Calculated properties

Compound & System & Functional & Remark & Result \\
\hline
a free-standing (011) film of 8 cation layers cut from polar orthorhombic (Pca21) ZrO2 & polar axis c, with 3 × (O replaced by NH) on each face per 38 Å² cell & LDA on r²SCAN+rVV10 geometries & not checked against measurements; includes the effect of the field from its faces' net charge; it may have no barrier to the lower form; rough, as the bare film leaves this phase; only metastable & total-energy change per substitution of NH for O on the bare film, with uptake of NH3 and release of H2O (negative when energetically favoured) 1.220 eV \\
free-standing (110) slab of tetragonal (P42/nmc) HfO2 with 6 cation layers & indices referred to a 3.6 × 3.6 × 5.2 Å cell, 1 O adsorbed as peroxide per 26 Å² surface cell on each side & LDA on r²SCAN+rVV10 geometries & not checked against measurements; it may have no barrier to the lower form; the bare film was held to its symmetry; only metastable & reaction energy per O added to the bare film as a peroxide from O2 (negative if favourable) -0.572 eV \\
a free-standing (001) film of 6 cation layers cut from polar orthorhombic (Pca21) Hf0.5Zr0.5O2 & polar axis c, Hf and Zr in alternate planes, 1×2 cell, with 2 × (OH⁻ added on the positive face and H⁺ added on the negative face) per 53 Å² cell & r²SCAN+rVV10 & not checked against measurements; rough, as the bare film leaves this phase & reaction energy relative to the bare film per pair of charges added to the surfaces, with uptake of H2O (negative if favorable) -1.741 eV \\
isolated GaN(0001) slab of 2 cation planes built from the P6_3mc wurtzite phase & 2×2 supercell, 3 OH⁻ adsorbed on the positive surface and as many H⁺ on the negative surface per 35 Å² cell & r²SCAN on r²SCAN+rVV10 geometries & not checked against measurements; rough, as the bare film leaves this phase & reaction energy relative to the bare film per pair of charges added to the surfaces, with uptake of H2O (negative if favorable) -1.752 eV \\